Computed values

Calculations on intermetallic YPd<sub>12</sub>Sn<sub>3</sub> [P4/mmm] with DFT-r2SCAN yield a n(Y 4d) per atom summed over filled states of 2.0, an Y 4d-band center vs. E<sub>F</sub> (occupied states) of -2.78 eV, a n(Pd 4d) per atom summed over filled states of 9.4, a Pd 4d-band center vs. E<sub>F</sub> (occupied states) of -2.76 eV, a n(Sn 5s) per atom summed over filled states of 1.4 and a Sn 5s-band center vs. E<sub>F</sub> (occupied states) of -7.59 eV.

Calculations on Cu2ZnSnSeS3 [P1] with DFT-r2SCAN yield a n(Sn 5p) per atom summed over filled states of 2.0, a n(Se 4p) per atom summed over filled states of 4.8, a VBM-referenced center of mass of the occupied Se 4p partial DOS of -3.64 eV, a n(S 3p) per atom summed over filled states of 4.9 and a VBM-referenced center of mass of the occupied S 3p partial DOS of -4.20 eV.

With DFT-r2SCAN, we obtain for Ca2Pd5Ga2Al [P4/mbm] a n(Pd 4d) per atom summed over filled states of 9.4, a Pd 4d-band center vs. E<sub>F</sub> (occupied states) of -3.39 eV, a n(Ga 4s) per atom summed over filled states of 1.2, a Ga 4s-band center vs. E<sub>F</sub> (occupied states) of -7.20 eV, a n(Ga 4p) per atom summed over filled states of 2.4 and a Ga 4p-band center vs. E<sub>F</sub> (occupied states) of -3.24 eV.

Calculations on eulytite (bismuth orthosilicate) with DFT-r2SCAN yield a n(Bi 6s) per atom summed over filled states of 1.8, a VBM-referenced center of mass of the occupied Bi 6s partial DOS of -7.86 eV, a n(Bi 6p) per atom summed over filled states of 1.3, a VBM-referenced center of mass of the occupied Bi 6p partial DOS of -3.88 eV, a n(Si 3p) per atom summed over filled states of 0.9 and a VBM-referenced center of mass of the occupied Si 3p partial DOS of -4.21 eV.